DFT results

| crystal | symmetry | method | remark | formation energy from the elements [eV atom⁻¹] |
|---|---|---|---|---|
| Ta3SnGe5 | C2 | SOGGA11 | doubtful: it includes the strain energy of another functional's geometry | -0.24 |
| hexagonal Al2CuAgO4 | P-6m2 | PBEsol | - | -2.11 |